half-Heusler titanium nickel tin(100) surface, without spin polarization
functional: r2SCAN
specific surface energy: 2.04 J m⁻²

KMgP (P4/nmm), (001) surface
functional: r2SCAN
specific surface energy: 0.18 J m⁻²

InSb3Se6(10-2) surface (P2_1/m)
functional: r²SCAN+rVV10
specific surface energy: 0.29 J m⁻²

stannite CuZn2GaSe4(001) surface
functional: r2SCAN
specific surface energy: 0.57 J m⁻²

half-Heusler YNiSb(310) surface, without spin polarization
functional: r2SCAN
specific surface energy: 1.42 J m⁻²

β-selenium dioxide(010) surface
functional: r²SCAN+rVV10
specific surface energy: 0.44 J m⁻²

Ti6In2O(100) surface (C2/m)
functional: r2SCAN
specific surface energy: 1.68 J m⁻²

Ti3TaGa2N2(10-11) surface (P3m1)
functional: r2SCAN
specific surface energy: 1.93 J m⁻²

TaVNi(311) surface (Amm2), without spin polarization
functional: r2SCAN
specific surface energy: 2.93 J m⁻²

FePt5(010) surface (Cmmm)
functional: r2SCAN
specific surface energy: 1.87 J m⁻²

Zr3S (P42/n), (130) surface
functional: r2SCAN
specific surface energy: 1.59 J m⁻²

CaTi2SnO6(100) surface (Amm2)
functional: r2SCAN
specific surface energy: 0.96 J m⁻²

infinite-layer SrCuO2(201) surface
functional: r2SCAN
specific surface energy: 1.14 J m⁻²

Ti6PtGa(211) surface (Pm-3)
functional: r2SCAN
specific surface energy: 2.04 J m⁻²

Nb3GaSi (Cmmm), (131) surface
functional: r2SCAN
specific surface energy: 2.31 J m⁻²

2H-lead iodide(01-13) surface
functional: r²SCAN+rVV10
specific surface energy: 0.18 J m⁻²

ScGaO3(11-20) surface (P6_3cm)
functional: r2SCAN
specific surface energy: 1.12 J m⁻²

Mn5Fe3(111) surface (Cmmm)
functional: r2SCAN
specific surface energy: 2.19 J m⁻²

MnFeGa(210) surface (Pnma)
functional: r2SCAN
specific surface energy: 1.66 J m⁻²

Sc4HfN4(10-17) surface (R-3m)
functional: r2SCAN
specific surface energy: 1.57 J m⁻²

Zr4MnCu(321) surface (I422)
functional: r2SCAN
specific surface energy: 1.77 J m⁻²

Ti3NbC2(01-15) surface (R-3m)
functional: r2SCAN
specific surface energy: 2.25 J m⁻²

MgHgSn2P4(001) surface (I-4)
functional: r²SCAN+rVV10
specific surface energy: 0.85 J m⁻²

LaPdPtGa2(102) surface (P4/nmm)
functional: r2SCAN
specific surface energy: 1.24 J m⁻²